First-principles data

| compound | symmetry | theory | result |
|---|---|---|---|
| CuGeF6 | P-1 | DFT-r2SCAN | minimum Ge–F interatomic distance 1.76 angstrom; minimum Cu–F interatomic distance 1.93 angstrom |
| tetragonal Ba3In2O5Te | P4/mmm, No. 123 | DFT-r2SCAN | minimum In–O interatomic distance 2.07 angstrom; minimum Ba–O interatomic distance 2.72 angstrom; minimum Ba–Te interatomic distance 3.61 angstrom |
| monoclinic BaMg2Ga2N4 | Cm, No. 8 | DFT-r2SCAN | minimum Ga–N interatomic distance 1.94 angstrom; minimum Mg–N interatomic distance 2.04 angstrom; minimum Ba–N interatomic distance 2.85 angstrom |
| triclinic Rb2KHgF6 | P-1, No. 2 | DFT-r2SCAN | minimum Hg–F interatomic distance 2.08 angstrom; minimum K–F interatomic distance 2.55 angstrom; minimum Rb–F interatomic distance 2.87 angstrom |
| Bi2Te2S | R3m | r²SCAN+rVV10 | minimum Bi–S interatomic distance 2.79 angstrom; minimum Bi–Te interatomic distance 3.03 angstrom |
| orthorhombic La6BO6N3 | Cmcm, No. 63 | DFT-r2SCAN | minimum B–N interatomic distance 1.47 angstrom; minimum La–O interatomic distance 2.35 angstrom |
| rhombohedral Ti8O13 | R-3, No. 148 | r²SCAN+U | minimum Ti–O interatomic distance 1.89 angstrom |
| orthorhombic Ag2SnTeS2 | Cmc21, No. 36 | r²SCAN+rVV10 | minimum Sn–S interatomic distance 2.39 angstrom; minimum Ag–S interatomic distance 2.51 angstrom; minimum Sn–Te interatomic distance 2.79 angstrom |
| tetragonal plutonium ditelluride (PuTe2) | P4/nmm, No. 129 | r²SCAN+rVV10 | shortest Te–Te bond length 3.14 angstrom; minimum Pu–Te interatomic distance 3.24 angstrom |
| monoclinic Sr3CoPtO6 | C2/c, No. 15 | r²SCAN+U | minimum Pt–O interatomic distance 2.02 angstrom; minimum Co–O interatomic distance 2.15 angstrom; minimum Sr–O interatomic distance 2.47 angstrom |
| orthorhombic potassium metatitanate (K2TiO3) | Cmcm, No. 63 | DFT-r2SCAN | minimum Ti–O interatomic distance 1.76 angstrom; minimum K–O interatomic distance 2.70 angstrom |
| tetragonal zirconium germanate (ZrGeO4) | I41/amd, No. 141 | DFT-r2SCAN | minimum Ge–O interatomic distance 1.74 angstrom; minimum Zr–O interatomic distance 2.13 angstrom |
| Mg2Cd3Se5 | I-4m2 | r²SCAN+rVV10 | minimum Mg–Se interatomic distance 2.57 angstrom; minimum Cd–Se interatomic distance 2.64 angstrom |
| LiVO2 | C2/m | r²SCAN+U | minimum V–O interatomic distance 2.01 angstrom; minimum Li–O interatomic distance 2.12 angstrom |
| Na2ZnBr4 | Pnma | r²SCAN+rVV10 | minimum Zn–Br interatomic distance 2.38 angstrom; minimum Na–Br interatomic distance 2.89 angstrom |
| triclinic SrVF6 | P-1, No. 2 | r²SCAN+U | minimum V–F interatomic distance 1.81 angstrom; minimum Sr–F interatomic distance 2.64 angstrom |
| trigonal magnesium fluorosulfate (MgS2O6F2) | P-3, No. 147 | r²SCAN+rVV10 | minimum S–O interatomic distance 1.44 angstrom; minimum S–F interatomic distance 1.56 angstrom; minimum Mg–O interatomic distance 2.05 angstrom |
| tetragonal ordered Hg0.5Zn0.5O | I-42d, No. 122 | DFT-r2SCAN | minimum Zn–O interatomic distance 1.96 angstrom; minimum Hg–O interatomic distance 2.28 angstrom |
| Ba3LaRhO6 | R-3c | DFT-r2SCAN | minimum Rh–O interatomic distance 2.12 angstrom; minimum La–O interatomic distance 2.41 angstrom; minimum Ba–O interatomic distance 2.74 angstrom |
| monoclinic calcium metavanadate (CaV2O6) | C2/c, No. 15 | DFT-r2SCAN | minimum V–O interatomic distance 1.64 angstrom; minimum Ca–O interatomic distance 2.29 angstrom |
| tetragonal AgZn2GaO4 | I-42m, No. 121 | DFT-r2SCAN | minimum Ga–O interatomic distance 1.85 angstrom; minimum Zn–O interatomic distance 1.99 angstrom; minimum Ag–O interatomic distance 2.31 angstrom |
| monoclinic SmEr3S6 | P21/m, No. 11 | DFT-r2SCAN | minimum Er–S interatomic distance 2.63 angstrom; minimum Sm–S interatomic distance 2.85 angstrom |
| monoclinic In2GaF8 | C2/m, No. 12 | DFT-r2SCAN | minimum Ga–F interatomic distance 1.84 angstrom; minimum In–F interatomic distance 2.13 angstrom |
| orthorhombic ScB2C2 | Pbam, No. 55 | DFT-r2SCAN | shortest C–C bond length 1.45 angstrom; minimum B–C interatomic distance 1.54 angstrom; minimum Sc–C interatomic distance 2.42 angstrom |
| trigonal BiMnSbO6 | P-31c, No. 163 | r²SCAN+U | minimum Mn–O interatomic distance 1.91 angstrom; minimum Sb–O interatomic distance 1.98 angstrom; minimum Bi–O interatomic distance 2.38 angstrom |
| orthorhombic LuBiO3 | Pnma, No. 62 | DFT-r2SCAN | minimum Bi–O interatomic distance 2.18 angstrom; minimum Lu–O interatomic distance 2.23 angstrom |
| monoclinic ordered FeSe0.5S1.5 | Pm, No. 6 | DFT-r2SCAN | minimum Fe–S interatomic distance 2.22 angstrom; minimum Se–S interatomic distance 2.32 angstrom |
| orthorhombic MoRhP | Pnma, No. 62 | DFT-r2SCAN | minimum Rh–P interatomic distance 2.28 angstrom; minimum Mo–P interatomic distance 2.33 angstrom |
| trigonal strontium zinc oxide (SrZnO2) | P3121, No. 152 | DFT-r2SCAN | minimum Zn–O interatomic distance 1.91 angstrom; minimum Sr–O interatomic distance 2.47 angstrom |
| δ-molybdenum mononitride | P63mc, No. 186 | DFT-r2SCAN | minimum Mo–N interatomic distance 2.13 angstrom |
| tetragonal La3WN5 | I4/mcm, No. 140 | DFT-r2SCAN | minimum W–N interatomic distance 1.86 angstrom; minimum La–N interatomic distance 2.47 angstrom |
| triclinic AuSiF6 | P-1, No. 2 | r²SCAN+rVV10 | minimum Si–F interatomic distance 1.64 angstrom; minimum Au–F interatomic distance 2.13 angstrom |